First-principles data

bare Cu(100), ordered monolayer of the phosphonic acid C8H19O3P (R-PO(OH)2 → RPO3H* + ½ H2, R = octyl), 5.26 molecules per nm², 2 per cell / r²SCAN+rVV10 on rev-vdW-DF2 geometries (remark: not checked against measurements) / surface work function prior to functionalisation: 4.66 eV
hydroxylated β-Ga2O3(010), with 5.8 terminal OH and 5.8 bridging OH per nm², reaction (O)2GaMe* + H2O → (O)2Ga(OH)* + CH4 (co-reactant's ligand exchange; following O-H* + GaMe3 → O-GaMe2* + CH4 and then O-H* + O-GaMe2* → (O)2GaMe* + CH4; the grafted Ga is bonded to two O and two OH of the surface), 1.37 nm² cell / RPBE//r²SCAN+rVV10 (remark: not checked against measurements) / precursor-state adsorption energy before reaction (negative = bound): -0.38 eV / reaction energy from separated reactants to separated products: -0.29 eV / overall reaction energy at the best site found, separated reactants to separated products: -0.80 eV / reaction energy ΔE, separated reactants → adsorbed products (before desorption): -0.11 eV / ΔE_des of the gaseous product: -0.18 eV
B-doped wurtzite GaN with B on 16.7% of cation sites, (0001) film, biaxial strain ε = +1%, one quasi-random cation arrangement in a Ga₄₀B₈N₄₈ cell / HSE06 on r²SCAN+rVV10 geometries (remark: this method missed its lab check) / computed bandgap (counting any defect levels): 3.66 eV
CoAl (space group Pm3̄m) / r²SCAN on rescaled PBEsol geometries (remark: not checked against measurements) / bulk ballistic conductance per unit area along [100] at 300 K: 0.416 ×10¹⁵ S/m²
LaOs4Sb12 (space group Im-3), r2SCAN structure / HSE06 / G/A (ballistic) across (001): 0.194 ×10¹⁵ S/m² / G/A (ballistic) across (110): 0.202 ×10¹⁵ S/m² / G/A (ballistic) across (111): 0.209 ×10¹⁵ S/m²
amorphous SiO2 with 4.1 OH per nm², reaction O-H* + MoCl5 → O-MoCl4* + HCl at a full inhibitor layer of ethanol (bound by EtOH + OH* → C2H5O* + H2O; 3.4 per nm²), 1.45 nm² cell, gas at 10 Pa / transition-state theory on r²SCAN+rVV10 (remark: not checked against measurements; one patch of a glass that a learned potential made; other bonds change too; the slab has a lower form; with estimated vibrations) / base-10 logarithm of the per-site net rate in s⁻¹ at 250 °C, assuming no competing reactions: -12.4 / base-10 logarithm of the per-site net rate in s⁻¹ at 400 °C, assuming no competing reactions: -9.8 / base-10 logarithm of the per-site net rate in s⁻¹ at 550 °C, assuming no competing reactions: -8.1
one Sr atom on a free-standing pristine WS₂ monolayer with the trigonal prismatic 1H structure, adsorption geometry, 81-atom sheet under periodic boundary conditions / r²SCAN+rVV10 (remark: the spin state depends on the k-mesh) / HOMO energy relative to the vacuum level on the atom's side: -3.48 eV / LUMO level, with the atom-side vacuum level as zero: -3.42 eV
Si(100)-(2×1) slab, one OH plus one H per dimer, every OH on the same row side, etch step (*Si)2(*SiH)Si(OH) + HF(g) → (*Si)2(*SiH)SiF + H2O(g) (HF replacing OH), 1.18 nm^2 surface supercell / ωB97M-V//r²SCAN+rVV10 with a CCSD(T) cluster correction (remark: not checked against measurements) / adsorption energy of the unreacted molecule (negative = exothermic): -0.64 eV / reaction energy from the separated reactants to the separated products: -0.31 eV / reaction energy before product desorption, relative to the separated reactants: -0.72 eV / energy change on desorption of the gaseous product: 0.41 eV